Within RPBE ΔSCF on r2SCAN+rVV10 geometries, a surface Ti atom (bonded to 8 Si, and to F of the adsorbate; level with the adsorbate-free surface's top heavy atom) beside intact adsorbed SiF2 on bare C54-TiSi2(001) (coverage 0.64 per nm²) (remark: its lab check passed, but had no case like this; the thin slab distorts; the surface is metastable, as it has a lower form; a bond of the surface opens) is found to have an E$_{B}$(Ti 2p3/2) − E$_{B}$(substrate Ti 2p3/2) of 0.63 eV.
A Ti atom (bonded to 4 Cl, and to 2 O of the surface) of intact adsorbed TiCl4 on AlN(10-10) fully covered with Al-OH and N-H groups (one OH per top Al, one H per top N) (adsorbate coverage of 1.08 per nm²) was studied in r2SCAN ΔSCF on r2SCAN+rVV10 geometries (remark: not checked against measurements; the surface is metastable, as it has a lower form; less sure, as electrons probably drifted into a level that the hole pulls down; less sure for a transition metal in a compound), where its Ti 2p3/2 binding energy shift relative to Ti bonded to 4 Cl in gas-phase TiCl$_{4}$ equals -1.84 eV and its core-hole screening part of the Ti 2p3/2 CLS relative to Ti coordinated to 4 Cl in an isolated TiCl$_{4}$ molecule equals -1.29 eV.
A Ti atom (bonded to 4 Br, and to 4 Rh of the surface) of intact adsorbed TiBr4 on bare Rh(111) (coverage 1.01 per nm²) was studied in RPBE ΔSCF on r2SCAN+rVV10 geometries (remark: not checked against measurements; partly dissociated, with a bond stretched by over 18%; less sure for a transition metal in a compound), where its XPS chemical shift of Ti 2p3/2 vs. Ti bonded to 4 Br in TiBr$_{4}$(g) (adsorbate-free surface work function added) equals -4.15 eV.
A surface Ti atom (bonded to 6 O; 1.4 Å below the adsorbate-free surface's top heavy atom) beside the adsorbed product of the step O-Ti(OEt)3* + H2O → O-Ti(OH)(OEt)2* + EtOH (earlier: Ti(OEt)4 monomer binds at O-H and loses OEt as EtOH) on OH-terminated anatase TiO$_{2}$(001) (4.7 terminal OH nm⁻²) (adsorbate coverage of 0.78 per nm²) was studied in PBEsol ΔSCF on r2SCAN+rVV10 geometries (remark: its lab check passed, but had no case like this; the real surface's full reconstruction is left out; the product may have lower forms; less sure for a transition metal in a compound), where its E$_{B}$(Ti 2p3/2) − E$_{B}$(substrate Ti 2p3/2) equals -0.36 eV.
A surface Ti atom (bonded to 5 N, and to N of the adsorbate; level with the adsorbate-free surface's top heavy atom; one of 4 alike) beside the adsorbed product of the step Sn(NMe2)4 → Sn(NMe2)3* + NMe2* on clean TiN(100) (adsorbate coverage of 0.86 per nm²) was studied in PBEsol ΔSCF on r2SCAN+rVV10 geometries (remark: its lab check passed, but had no case like this; the product may have lower forms), where its E$_{B}$(Ti 2p3/2) − E$_{B}$(substrate Ti 2p3/2) equals 0.26 eV.
A Ti atom (bonded to 4 O, and to Si of the surface) of intact adsorbed Ti(OiPr)4 on clean NiSi(010) (Pnma setting, b the shortest axis) (adsorbate coverage of 0.44 per nm²) was studied in RPBE ΔSCF on r2SCAN+rVV10 geometries (remark: not checked against measurements; the thin slab distorts; the surface is metastable, as it has a lower form; partly dissociated, with a bond stretched by over 18%; less sure for a transition metal in a compound), where its core-level Ti 2p3/2 binding-energy shift (relative to Ti bonded to 4 O in gaseous Ti(OiPr)4, after adding the adsorbate-free surface's work function) equals -1.81 eV.